Calculated properties

With DFT-r2SCAN, we obtain for F diffusion along the Σ17 (530)[001] symmetric tilt grain boundary in bcc W (remark: this method missed its lab check) an energy of substitutional F relative to the lowest-energy F configuration there of 0.00 eV and an interstitial F energy relative to the most stable F site there of 0.04 eV.
Calculations on the 180° ferroelectric domain wall parallel to (010) in the polar orthorhombic (Pca2_1) phase of HfO2 (locally Pbca wall with reversed tetragonal distortion and in-register polar layers, strained -1.5% along a and 0% along b) with DFT-r2SCAN (remark: not checked against measurements) yield an areal energy density of the domain wall of -41.8 mJ/m², an areal energy barrier for the whole domain wall to move by one step, oxygen not leaving its cation tetrahedron of 509.7 mJ/m² and a polarisation change across the wall, with oxygen remaining in its cation tetrahedron of 109.4 μC cm⁻².
Calculations on single Ca atom on freestanding 1H-WS2 monolayer with two adjacent S vacancies in the top S layer with RPBE on r²SCAN+rVV10 geometries (remark: the same calculation in r2SCAN+rVV10 missed its lab check; at its deepest site the atom has taken the place of one S, which it pushed off) yield an E_ads at the most favorable site, referenced to the isolated atom, positive for binding of 2.91 eV and a ΔE_min (ref. adatom on pristine sheet) of -2.66 eV.
With DFT-PBEsol, we obtain for Mn diffusion along the Σ19 (331)[1-10] symmetric tilt grain boundary in fcc Cu (remark: the same calculation in r2SCAN missed its lab check) an Ea along [1-10], with any defect formation energy included of 1.30 eV, an Ea along [11-6], with any defect formation energy included of 1.55 eV, an activation energy in the easiest direction minus the bulk value of -0.73 eV and a ΔQ + E_seg for the direction of lowest activation energy, with ΔQ = Qgb − Q_bulk of -0.89 eV.
With r²SCAN+rVV10, we obtain for the band of the Si-H stretch of SiH bonded to three Si (5 modes per cell) at the reacting site before the step Si-H* + MoOCl4 → Si-MoOCl3* + HCl on Si(100)-(2×1), with one H on each dimer atom (1.2 nm² cell) an intensity-weighted band centre (harmonic) of 2158 1/cm, an anharmonic wavenumber estimated from a Morse potential of 2077 1/cm and an ω_harm (D in place of H) of 1552 1/cm.
Calculations on the third transition state in the aqueous cleavage of the Si-N bond of SiF2-NH in the ring SiF2NH(SiH2NH)2 (a cluster model of silicon nitride) by water (helped by H3PO4) (3 further explicit waters, etchant at 1 mol/L, associative path; at this point: Si-O forms) with B3LYP-D4/C-PCM yield a Si-N bond distance (bond to the leaving group) of 1.739 angstrom, an imaginary frequency magnitude of 74 1/cm, an internuclear distance of the nascent Si–O bond of 2.938 angstrom and a ∠(forming bond, bond to LG) of 169 deg.
With HSE06 + one-dimensional multiphonon theory, we obtain for As on N's site next to As on N's site in wurtzite GaN (P63mc) (net spin 0 μB at charge +2 and 1 μB at charge +1) (remark: other routes probably dominate; such values missed their lab check badly, and real capture can be far faster) a σn(T = 300 K) for direct multiphonon capture of an electron at a defect of charge +2 of 9.5e-21 cm², a σn(T = 150 K) for direct multiphonon capture of an electron at a defect of charge +2 of 2.5e-21 cm², a σn(T = 450 K) for direct multiphonon capture of an electron at a defect of charge +2 of 3.3e-20 cm², an electron trapping coefficient at 300 K via direct multiphonon emission, trap charge state +2 prior to capture of 2.5e-13 cm³/s and a thermal activation energy of σn near 300 K, electron capture at q = +2 of 0.07 eV.
With PBEsol on HSE06 geometries, we obtain for a Be-for-Si substitution in 4H-silicon carbide (P6_3mc, No. 186) (4H polytype, charge -1, spin 1/2, on the hexagonal site of Si, about Cs symmetry, nucleus: Si with 4 C at 1.85 to 1.90 Å, 1.85 Å from the atom with the most spin, mean of 2 alike) a spin density integrated over the atom's Voronoi cell of 0.009 electrons.